First-principles data

MoI3 on Mo(111) was studied in RPBE//rev-vdW-DF2 (remark: the same calculation in rev-vdW-DF2 missed its lab check on binding energies), where its harmonic Gibbs free energy of adsorption at 10 Pa and 200 °C equals -4.96 eV, its harmonic Gibbs free energy of adsorption at 10 Pa and 300 °C equals -4.67 eV and its harmonic Gibbs free energy of adsorption at 10 Pa and 400 °C equals -4.38 eV.

Within r2SCAN, N at an interstitial site of the Σ5 (310)[001] symmetrical tilt boundary in CsCl-structured RuAl (A = 0.84 nm² per solute) (remark: not checked against measurements) is found to have a Rice-Wang ΔW_sep per solute, no solute migration to a better surface site after cleavage (< 0 embrittling) of -0.48 eV, a Δ(2γ_int), solute left at its as-cleaved site of -0.09 J m-2 and an E_seg^FS of an interstitial solute from bulk RuAl, solute kept at its as-cleaved position (negative = bound) of -1.14 eV.